First-principles data

formula; symmetry; system; theory; result
Bi3 O2 S3; I4/mmm; Al_i center; the study of a defect (r2SCAN+rVV10, against HSE06's band edges); "defect formation energy at mid-gap under the most favorable growth conditions 2.28 eV; interstitial E_f at E_F = E_g/2 (elemental chemical potential) -3.02 eV"
S2 Sn1; Fd-3m; In_Sn center; the study of a defect (r2SCAN, against HSE06's band edges, with one trapped carrier's self-interaction removed); defect formation energy at mid-gap under the most favorable growth conditions 0.76 eV
Sc2TeS2; Immm; interstitial Mn; the study of a defect (r2SCAN+rVV10, against HSE06's band edges); "defect formation energy at mid-gap under the most favorable growth conditions -0.17 eV; interstitial E_f at E_F = E_g/2 (elemental chemical potential) -0.81 eV"
Hf7TiO16; P-1; Cr on Hf's site; the study of a defect (r2SCAN, against HSE06's band edges); defect formation energy at mid-gap under the most favorable growth conditions 1.13 eV
O16 Sn7 Ti1; Immm; Co_i center; the study of a defect (r2SCAN, against HSE06's band edges); "defect formation energy at mid-gap under the most favorable growth conditions -0.18 eV; interstitial E_f at E_F = E_g/2 (elemental chemical potential) -0.18 eV"
β-TaON; P2_1/c; Ag_i center; the study of a defect (r2SCAN, against HSE06's band edges); "defect formation energy at mid-gap under the most favorable growth conditions 4.97 eV; interstitial incorporation energy of silver from its elemental phase, with the Fermi level at the centre of the band gap 4.97 eV"
La2 Mg1 O2 Se2; P-4m2; Sr_La center; the study of a defect (r2SCAN, against HSE06's band edges, with one trapped carrier's self-interaction removed); defect formation energy at mid-gap under the most favorable growth conditions 0.79 eV
realgar (As4S4); P21/c; W on As's site; the study of a defect (r2SCAN+rVV10, against HSE06's band edges); defect formation energy at mid-gap under the most favorable growth conditions 4.19 eV
La2 O4; C2/m; Zn_i center; the study of a defect (r2SCAN, against HSE06's band edges); "defect formation energy at mid-gap under the most favorable growth conditions 1.84 eV; interstitial E_f at E_F = E_g/2 (elemental chemical potential) -1.00 eV"
HgCd3S4; P-43m; P on S's site; the study of a defect (r2SCAN+rVV10, against HSE06's band edges); defect formation energy at mid-gap under the most favorable growth conditions 1.88 eV
fergusonite LuNbO4; C2/c; Mg_i center; the study of a defect (r2SCAN, against HSE06's band edges); "defect formation energy at mid-gap under the most favorable growth conditions 0.16 eV; interstitial E_f at E_F = E_g/2 (elemental chemical potential) -1.56 eV"
Ag3 Hg2 In3 Te8; P-4; C_i center; the study of a defect (r2SCAN+rVV10, against HSE06's band edges); "defect formation energy at mid-gap under the most favorable growth conditions 5.07 eV; interstitial E_f at E_F = E_g/2 (elemental chemical potential) 5.07 eV"
orthorhombic perovskite CaTiO3; -; Be_i center; the study of a defect (r2SCAN, against HSE06's band edges); "defect formation energy at mid-gap under the most favorable growth conditions -2.00 eV; interstitial E_f at E_F = E_g/2 (elemental chemical potential) -2.80 eV"
Cd3Te2Se; Cc; Br on Se's site; the study of a defect (r2SCAN+rVV10, against HSE06's band edges); defect formation energy at mid-gap under the most favorable growth conditions 0.08 eV
Ruddlesden-Popper Ba2ZrO4; -; Ga_Zr center; the study of a defect (r2SCAN, against HSE06's band edges, with one trapped carrier's self-interaction removed); defect formation energy at mid-gap under the most favorable growth conditions -0.06 eV
C1 Ga3 N3 Si1; Pm; V_N center; the study of a defect (r2SCAN, against HSE06's band edges); defect formation energy at mid-gap under the most favorable growth conditions 1.88 eV